DFT results

r2SCAN+rVV10 gives Zn_Pd (next to 7 Ge and 1 Pd) in palladium germanide Pd3Ge4 in R-3m (sublattice concentration 1/12) an average DOS within approximately ±0.4 eV of the Fermi level of 0.366 states/eV per atom.
GGA-PBEsol predicts that Si_Al^{0} (3-fold site) in Hf2Al2Si2C5 in R3m (44-atom simulation cell) has an average DOS within approximately ±0.4 eV of the Fermi level of 0.189 states/eV per atom.
GGA-PBEsol predicts that the (110) surface plane of Ti2MoCu intermetallic in P4/mmm (thickness t = 8.9 Å) has a surface energy σ of 2.3 J m-2.
HSE predicts that Ni_Co^{0} (6-fold site) in inverse spinel NiCo2O4 in Imma (28-atom simulation cell) (remark: doubtful) has a net magnetic moment of the simulation cell (spin only) of 7 μB and a maximum local spin moment of 2.693 μB.
SG4 predicts that Ga4Ta3NbO16 in C2 (remark: doubtful: it includes the strain energy of another functional's geometry) has an energy relative to the composition-weighted average of GaTaO4 and GaNbO4 in their P2/c forms of -0.150 meV per atom.
mBEEF gives the (100) surface plane of francium cadmium phosphide FrCdP in P4/nmm (thickness t = 15.7 Å) an IP of 3.2 eV.
PBEsol+DMFT predicts that Al substituting for Ge in Co2Ge in P4/nmm (1 in 8) has a largest screened d-shell local moment in the paramagnetic phase of 0.490 μB and a maximum equal-time d-shell moment of 1.466 μB.
PET-OMAD-S (machine-learned potential) gives the (100) surface plane of hafnium selenide Hf2Se3 in P21/m (thickness t = 12.7 Å) a surface energy σ of 0.8 J m-2.
r2SCAN+SOC gives Hf_Au in TiAu4 intermetallic in I4/m (25% Hf-doped) an average DOS within approximately ±0.4 eV of the Fermi level of 0.687 states/eV per atom.
HSE gives rhombohedral Ba2BiSbO6 a calculated band gap of 2.9 eV.
WC gives the (110) surface plane of Ti2MnIn intermetallic in P4/mmm (thickness t = 4.3 Å) a calculated band gap of 0.0 eV.
r2SCAN+SOC predicts that H_i^{0} in MgAu6Ag intermetallic in P-6m2 (relative to the pure elements, supercell of 24 atoms) (remark: doubtful: it includes the strain energy of another functional's geometry) has a formation enthalpy of 0.9 eV.
r²SCAN predicts that a (110) film of Mg2Sc3Ni2 intermetallic (≈11-Å-thick layer, indices in the ordered crystal's lattice basis) has an average DOS within approximately ±0.2 eV of the Fermi level of 0.838 states/eV per atom, a spin polarization around the Fermi energy of 15.23 % and a maximum local spin moment of 0.627 μB.
HSE12 predicts that the (11-20) surface of Ti2RhC in R-3m (7.4 Å film) has a vacuum work function of 3.2 eV.
GGA-PBEsol predicts that Zr2NiGeSi in C2/m has an incompressibility of 161 GPa.
HSE gives Si_Ge^{0} in Pt5NiGeSi2 in C2 (relative to the pure elements, supercell of 36 atoms) (remark: doubtful: it includes the strain energy of another functional's geometry) a formation enthalpy of -0.8 eV.
r²SCAN predicts that the (100) surface plane of lithium ruthenium tin oxide Li2RuSnO6 in Pnn2 (thickness t = 4.9 Å) has a net spin moment of 0.0 Bohr magnetons per atom.
rVV10 gives Zr3SSe5 in P3m1 a calculated largest energy gap near the Fermi level of 0.330 eV and a calculated E_gap (HOMO-LUMO) of 0.330 eV.
HSE12s+SOC predicts that the potassium gold chloride K5AuCl4 in C2/m has a calculated minimum direct energy gap of 3.648 eV and a directional harmonic mean hole mass ⟨1/mh*⟩⁻¹ of 1.941 m0.
GGA-PBEsol gives In_Ca (site 2 of 3) in strontium calcium hafnium oxide SrCa3Hf4O12 in Pm (sublattice concentration 1/6) a net magnetic moment of the simulation cell (spin only) of 1 μB and a maximum local spin moment of 0.223 μB.
HSE predicts that the (100) surface plane of strontium nickel silicide SrNiSi3 in I4mm (thickness t = 6.2 Å) has a vacuum work function of 3.9 eV.
r²SCAN predicts that the (100) surface plane of BaRhIrSn2 intermetallic in I-4m2 (thickness t = 4.4 Å) has an average DOS within approximately ±0.2 eV of the Fermi level of 0.743 states/eV per atom.
vdW-DF-C09 predicts that a sheet of NbW3S7Se in Cm (number of layers: 2) (remark: doubtful) has a vacuum work function of 5.9 eV.
MACE-MPA-0 (machine-learned potential) predicts that Pd substituting for Cu in AgCu4Bi in F-43m (1 in 16) has a substitution energy of -0.6 eV.
HSE gives MnNi3Ga2 intermetallic in P-3m1 (remark: doubtful: it includes the strain energy of another functional's geometry) an enthalpy of formation of -0.4 eV/atom.
GGA-PBEsol gives a neutral Mo-on-Nb antisite in NbMo5PtAg in Pmm2 (32-atom cell) an average DOS within approximately ±0.4 eV of the Fermi level of 0.966 states/eV per atom.
r²SCAN predicts that V_Ni^{0} (next to 4 Fe, 4 Ni and 4 Pt) in Fe3Pt2Ni3 intermetallic in Pmmm (relative to the pure elements, supercell of 32 atoms) has a formation enthalpy of 1.5 eV.
HSE gives a neutral N vacancy (site 1 of 4) in Ga3AlN4 in Fmm2 (32-atom cell, from the pure elements) a formation enthalpy of 4.5 eV.
SG4 gives Pt_Ag (site 1 of 3) in Ba2Ag4Zn3Ga intermetallic in C222 (sublattice concentration 1/12) (remark: doubtful: it includes the strain energy of another functional's geometry) a substitution energy of -0.9 eV.
HSE gives P_N in lanthanum zirconium nitride LaZrN2 in R-3m (sublattice concentration 1/14) a substitution energy of 1.8 eV.
PET-OMat-S (machine-learned potential) predicts that Au4Ag5 intermetallic in I4/mmm has an elastic stiffness coefficient c44 of 32.02 GPa, a Poisson's ratio (Voigt–Reuss–Hill average) of 0.402, a longitudinal sound velocity vl (polycrystalline) of 3.168 km/s, a polycrystalline shear wave velocity of 1.282 km/s and a Debye characteristic temperature from elastic data of 165.5 K.
SOGGA predicts that Cd_Au in LaPdAuIn intermetallic in R3m (sublattice concentration 1/8) (remark: doubtful: it includes the strain energy of another functional's geometry) has a substitution energy of 0.7 eV.